| Formula | Space group | System | Theory | Remark | Formation energy [eV/atom] |
|---|---|---|---|---|---|
| titanium disulphide (TiS2) | #186 | two-dimensional (2D) nanosheet, layer count 1 | r2SCAN | doubtful: it includes the strain energy of another functional's geometry | -1.51 |
| Ni3Ga2Al intermetallic | #164 | - | LDA | doubtful: it includes the strain energy of another functional's geometry | -0.50 |
| CaY3 intermetallic | #194 | - | r2SCAN | - | 0.12 |
| Cd3ZnSTeSe2 | #38 | - | PET-OMat-S+D3(BJ) (machine-learned potential) | - | -0.49 |
| Ba2SiSSe3 | P21/m | - | r²SCAN+D4 | - | -1.76 |
| Nb3V3Pt2 intermetallic | #155 | - | N12 | doubtful: it includes the strain energy of another functional's geometry | -0.36 |
| Au6CuAgSn6 intermetallic | #146 | - | r2SCAN | - | -0.03 |
| SnGeO3 | P21/c | sheet, 1 layer | r2SCAN | doubtful: it includes the strain energy of another functional's geometry | -1.58 |
| Sr4Ca2SnGeTe8 | #12 | - | r2SCAN | - | -1.49 |
| Al2ScCd intermetallic | #139 | - | LAK | doubtful: it includes the strain energy of another functional's geometry | -0.26 |
| Sr2Rh4ZnSn3 intermetallic | #115 | - | PBEsol | - | -0.58 |
| TeAsI | #11 | - | r²SCAN+D3(BJ) | - | -0.24 |
| SnGeZrF8 | #8 | - | SevenNet-0 (machine-learned potential) | doubtful: it includes the strain energy of another functional's geometry | -2.84 |
| Li2BaCd2Ge2 (lithium barium cadmium germanide) | #166 | - | LDA | doubtful: it includes the strain energy of another functional's geometry | -0.46 |
| TaW2SnS8 (tantalum tungsten tin sulfide) | #8 | - | HSE06+D3(BJ) | doubtful: it includes the strain energy of another functional's geometry | -0.80 |
| BaLu2O4 (barium lutetium oxide) | #227 | - | PBEsol | - | -3.32 |